We ran r²SCAN on ZrPd2Al (#225) (lattice fixed to that of ZrPd2In) and found that its electronic density of states near the Fermi level (within about 0.2 eV) is 0.680 states/eV per atom and its avg. Fermi velocity vF is 4.161 10⁵ m/s.